Computed values

Calculations on Pd4AuSe8 (space group F-43m) with DFT-r2SCAN yield an imaginary dielectric function ε2 (interband only) at 3 eV of 14 and an imaginary dielectric function ε2 (interband only) at 5 eV of 3.9.
Calculations on BaCaSn2O6 (space group Pmc21) with DFT-HSE06 yield a computed electronic band gap of 3.3 eV.
With DFT-r2SCAN, we obtain for RbInSiO4 (space group P31c) a ΔHf of -2.4 eV atom⁻¹.
Calculations on intermetallic WPd4Ag (space group Pmmm) with DFT-r2SCAN yield a volume-normalized absorption cross section of a small nanosphere in water (400–700 nm) of 10 μm²/μm³ and a volume-normalized absorption cross section of a small nanosphere in water (700–1350 nm) of 3.2 μm²/μm³.